First-principles data

Within HSE06, Ba2SnOS3 in Immm is found to have a calculated smallest direct gap of 1.667 eV, a hole mass (harmonic mean over directions) of 0.707 m_e, a shear modulus (Hill average) of 31.32 GPa, a Young's modulus (Hill average) of 80.41 GPa, a Poisson's ratio (Hill average) of 0.284 and a longitudinal speed of sound in a polycrystal of 4.570 km/s.
Within evGW0@r2SCAN, rhombohedral Al4PAs3 in R3m, No. 160 is found to have a calculated smallest direct gap of 2.999 eV.
Within r2SCAN+D4, orthorhombic Br3F in Cmc21, No. 36 (at p = 2 GPa) is found to have a calculated smallest direct gap of 1.813 eV.
As measured, unstrained ZnGeP2 (chalcopyrite, I-42d) has a smallest direct gap of 2.37 eV (298 K). Within DD-RSH-CAM, chalcopyrite zinc germanium diphosphide in I-42d, No. 122 (-1% biaxial strain parallel to (001)) is found to have a calculated smallest direct gap of 2.098 eV.